Simulation summary

Crystal  Case  Functional  Remark  Result
slab model of the orthorhombic Pca21 ZrO2 (010) surface (free-standing, 6 cation layers)  c as the polar axis, uptake of 2 HCl per surface in a 27 Å² cell  r2SCAN on r2SCAN+rVV10 geometries  not checked against measurements  surface formation energy (mean of both faces, relative to the crystal and free HCl at 0 K) -0.28 J/m^2; total energy referenced to the bulk monoclinic (P21/c) crystal and isolated HCl molecules at T = 0 K -29.6 meV per cation; ΔE_bulk of the parent phase relative to the m-phase (P21/c) 50.0 meV per cation; mean HCl uptake energy per molecule, relative to the adsorbate-free film (negative if downhill) -1.797 eV
slab model of the orthorhombic Pca21 HfO2 (101) surface (free-standing, 8 cation layers)  polar along c, 1×2 lateral cell, O²⁻ excess on the positive face and equal deficit on the negative face, each 1 per 73 Å²  one-shot HSE06 on r2SCAN+rVV10 orbitals and geometries  not checked against measurements  surface formation energy (mean of both faces) 1.76 J/m^2; E_rel (reference: bulk monoclinic P21/c) 570.5 meV per cation; ΔE_bulk of the parent phase relative to the m-phase (P21/c) 71.9 meV per cation; ΔE per added surface charge pair vs. the bare slab (ΔE < 0 is favorable) -1.592 eV; ionisation energy minus that of the adsorbate-free film (taken from the bulk valence band edge, mean of both sides) 0.09 eV
vacuum-separated Hf0.5Zr0.5O2 (112) slab containing 8 cation planes and constructed from the tetragonal structure (space group P42/nmc)  indexing cell: 3.6 × 3.6 × 5.2 Å, cation order: alternating Hf/Zr planes, HF coverage: 1 per 37 Å² cell on each face  r2SCAN on r2SCAN+rVV10 geometries  not checked against measurements; it may have no barrier to the lower form; only metastable  surface formation energy (mean of both faces, relative to the crystal and free HF at 0 K) 0.45 J/m^2; total energy referenced to the bulk monoclinic (P21/c) crystal and isolated HF molecules at T = 0 K 241.3 meV per cation